First-principles data

| crystal | symmetry | system | theory | result |
|---|---|---|---|---|
| normal spinel MgAl2O4 | - | interstitial Ti atom (Ti_i) | HSE06 | distance between Ti and its nearest neighbor O in the +4 charge state 1.85 Å; distance between Ti and its nearest neighbor O in the +3 charge state 2.01 Å; distance between Ti and its nearest neighbor O in the +2 charge state 2.10 Å; distance between Ti and its nearest neighbor O in the +1 charge state 2.07 Å; distance between Ti and its nearest neighbor O in the 0 charge state 1.86 Å |
| rhombohedral LaAlO3 | R-3c | Ti on La's site | r²SCAN | distance between Ti and its nearest neighbor O in the +1 charge state 1.87 Å; Ti displacement from the ideal lattice site, charge state +1 0.88 Å; distance between Ti and its nearest neighbor O in the 0 charge state 2.04 Å; Ti displacement from the ideal lattice site, charge state 0 0.83 Å; distance between Ti and its nearest neighbor O in the -1 charge state 2.16 Å; Ti displacement from the ideal lattice site, charge state -1 0.74 Å |